{"formula": "Au2Sr3As4", "sg": "C2/m, monoclinic", "xc": "r2SCAN+rVV10", "bulk elastic modulus [GPa]": 57}